DFT results

DD-RSH-CAM gives the Mn interstitial in h-BN a distance from the Mn atom to its nearest neighbour, N (charge +2) of 2.30 Å, a distance from the Mn atom to its nearest neighbour, B (charge +1) of 2.30 Å, a distance from the Mn atom to its nearest neighbour, B (charge 0) of 2.28 Å and a distance from the Mn atom to its nearest neighbour, N (charge -1) of 2.02 Å.
HSE06 hybrid DFT gives a Mn atom occupying a Si lattice site in alpha-Si3N4 (Wyckoff 6c, CN = 4 (N), d_avg = 1.74 Å) a distance from the Mn atom to its nearest neighbour, N (charge +1) of 1.75 Å, a displacement of the Mn atom from the lattice site (charge +1) of 0.14 Å, a distance from the Mn atom to its nearest neighbour, N (charge 0) of 1.77 Å, a displacement of the Mn atom from the lattice site (charge 0) of 0.14 Å, a distance from the Mn atom to its nearest neighbour, N (charge -1) of 1.85 Å and a displacement of the Mn atom from the lattice site (charge -1) of 0.08 Å.
r2SCAN meta-GGA predicts that a Mn atom occupying an Al lattice site in ordered In0.125Al0.875N in Cm (alloy with ordered site occupancy, 4b crystallographic site with 4 adjacent nitrogen atoms, 1.90 Å away on average) has a distance from the Mn atom to its nearest neighbour, N (charge -1) of 2.06 Å and a displacement of the Mn atom from the lattice site (charge -1) of 0.04 Å.
r2SCAN meta-GGA predicts that interstitial Mn in Si2ON2 in Cmc21 (remark: this charge state isn't settled) has a distance from the Mn atom to its nearest neighbour, N (charge -3) of 2.09 Å.